At the RPBE level, a lone Nb adatom at a step of Ni(100) whose edge runs along a close-packed row (remark: the adatom is metastable, as it's lower once it enters or rearranges the surface) shows a distance to the nearest Ni atom (at the step's foot) of 2.37 Å, a Bader charge (at the step's foot) of 0.92 e and a magnitude of its Hirshfeld spin moment (at the step's foot) of 0.35 μB.